First-principles data

Calculations on SrPd6As4 [P-6m2] with DFT (r2SCAN) yield a mass density of 8.96 g/cm³, an energy above the convex hull of competing phases of 50 meV per atom, a cohesion energy of 3.99 eV/atom and a density of states at the Fermi level of 0.54 per eV per atom.
With DFT (r2SCAN), we obtain for Ba2SiTe4 [P21/m] a mean atomic volume of 38.2 Å³/atom.
With DFT (r2SCAN), we obtain for Zn3MgO4 [P-43m] a mean atomic volume of 11.8 Å³/atom.
With DFT (r2SCAN), we obtain for PbCuAs [P4/nmm] a bulk modulus K of 52 GPa.